Computed values

- orthorhombic WTiSi2 (#44), +1% strain applied along the [001] axis: GGA-PBEsol N(E) within ~0.2 eV of EF 0.374 states/eV per atom, Fermi velocity averaged over the Fermi surface 4.978 10⁵ m/s, strain energy 0.726 meV atom⁻¹, uniaxial stress σ (positive in tension) 1.694 GPa